{"formula": "TaAl3", "sg": "I4/mmm", "case": "D022 structure, in biaxial tension in (110), equal strains in the plane, free along its normal", "xc": "r2SCAN meta-GGA", "remark": "past the first instability in r2SCAN", "true stress averaged over the two in-plane directions at ε_biax = 14% [GPa]": 25.0, "true stress averaged over the two in-plane directions at ε_biax = 16% [GPa]": 25.7, "true stress averaged over the two in-plane directions at ε_biax = 18% [GPa]": 26.0, "true stress averaged over the two in-plane directions at ε_biax = 20% [GPa]": 25.9, "true stress averaged over the two in-plane directions at ε_biax = 22% [GPa]": 25.5, "true stress averaged over the two in-plane directions at ε_biax = 24% [GPa]": 25.0}
{"formula": "cubic BAs (boron monoarsenide)", "sg": "F-43m, no. 216", "case": "in biaxial tension in (110), equal strains in the plane, free along its normal", "xc": "DFT (PBEsol)", "true stress averaged over the two in-plane directions at ε_biax = 12% [GPa]": 25.8, "true stress averaged over the two in-plane directions at ε_biax = 14% [GPa]": 27.0, "true stress averaged over the two in-plane directions at ε_biax = 16% [GPa]": 27.5, "true stress averaged over the two in-plane directions at ε_biax = 18% [GPa]": 27.5, "true stress averaged over the two in-plane directions at ε_biax = 20% [GPa]": 26.7}
{"formula": "cubic Ru (ruthenium metal)", "sg": "Fm-3m, no. 225", "case": "in biaxial tension in (111), equal strains in the plane, free along its normal", "xc": "DFT (PBEsol)", "remark": "past the first instability in r2SCAN", "true stress averaged over the two in-plane directions at ε_biax = 4% [GPa]": 25.0, "true stress averaged over the two in-plane directions at ε_biax = 6% [GPa]": 33.2, "true stress averaged over the two in-plane directions at ε_biax = 8% [GPa]": 39.1, "true stress averaged over the two in-plane directions at ε_biax = 10% [GPa]": 43.1, "true stress averaged over the two in-plane directions at ε_biax = 12% [GPa]": 45.4, "true stress averaged over the two in-plane directions at ε_biax = 14% [GPa]": 45.9}